LiLu(NO3)4 [#82], (100)-oriented surface | DFT-r2SCAN | γ_surf: 0.07 J/m^2
V2MnCo3Si2 [#224], (321)-oriented surface | DFT-r2SCAN | γ_surf: 2.58 J/m^2
LiBe4BN4 [#59], (201)-oriented surface | DFT-r2SCAN | γ_surf: 0.94 J/m^2
AgSbSe [#2], (1-11)-oriented surface | r2SCAN+rVV10 | γ_surf: 0.37 J/m^2
AgInS2 [P3m1], (01-11) surface | DFT-r2SCAN | γ_surf: 0.33 J/m^2
C2SO4F4 [#14], (210)-oriented surface | r2SCAN+rVV10 | γ_surf: 0.11 J/m^2
Sr4Mg3Zn5P8 [#156], (02-21)-oriented surface | DFT-r2SCAN | γ_surf: 0.53 J/m^2
Al3SbTe3 [#160], (10-14)-oriented surface | DFT-r2SCAN | γ_surf: 0.43 J/m^2
Ca2RuNbO7 [#46], (101)-oriented surface | DFT-r2SCAN (remark: may be polar) | γ_surf: 1.11 J/m^2
Nb3Mn3ZnSi2 [#62], (111)-oriented surface | DFT-r2SCAN | γ_surf: 2.36 J/m^2
ScTi4Co3Pd12 [#160], (0001)-oriented surface | DFT-PBEsol | γ_surf: 1.77 J/m^2
cadmium diarsenide [#98], (411)-oriented surface | DFT-r2SCAN | γ_surf: 0.55 J/m^2
TlAlTe2 [#122], (110)-oriented surface | DFT-r2SCAN | γ_surf: 0.28 J/m^2
Cr2P [Pnnm], (210) surface | DFT-r2SCAN | γ_surf: 1.59 J/m^2
MgSb2S4 [#55], (310)-oriented surface | r2SCAN+rVV10 (remark: perhaps lowered by a distortion) | γ_surf: 0.25 J/m^2
TaPtCu [Imm2], (013) surface | DFT-r2SCAN | γ_surf: 2.41 J/m^2
SrMn2SiAs [#107], (104)-oriented surface | DFT-r2SCAN | γ_surf: 0.87 J/m^2
B5O3N3 [#9], (010)-oriented surface | DFT-r2SCAN | γ_surf: 3.27 J/m^2
technetium mononitride [#221], (100)-oriented surface | DFT-r2SCAN | γ_surf: 1.65 J/m^2
W4Mo [#87], (110)-oriented surface | DFT-r2SCAN | γ_surf: 3.83 J/m^2
NaFeS2 [#122], (102)-oriented surface | DFT-r2SCAN | γ_surf: 0.54 J/m^2
LiPt2Al [I4/mmm], (001) surface | DFT-r2SCAN | γ_surf: 1.74 J/m^2
Fe3Ge [I4/mmm], (114) surface | r2SCAN+rVV10 | γ_surf: 2.16 J/m^2
Co3NiPt5 [#107], (107)-oriented surface | DFT-r2SCAN | γ_surf: 1.88 J/m^2
Cs3AuO [P63/mmc], (11-20) surface | DFT-r2SCAN | γ_surf: 0.14 J/m^2
La2MoO6 [I-42m], (103) surface | DFT-r2SCAN | γ_surf: 0.59 J/m^2
MgB4O7 [Cmcm], (210) surface | r2SCAN+rVV10 | γ_surf: 1.08 J/m^2
osmium monoboride [#109], (112)-oriented surface | DFT-r2SCAN | γ_surf: 3.13 J/m^2
AlW3N5 [#31], (011)-oriented surface | DFT-r2SCAN | γ_surf: 2.58 J/m^2
Ca5Fe6O14 [Cm], (11-1) surface | DFT-r2SCAN (remark: may be polar) | γ_surf: 1.14 J/m^2
rutile magnesium fluoride [#136], (110)-oriented surface | r2SCAN+rVV10 | γ_surf: 0.90 J/m^2
Co5AlSi2 [#123], (113)-oriented surface | DFT-r2SCAN | γ_surf: 2.26 J/m^2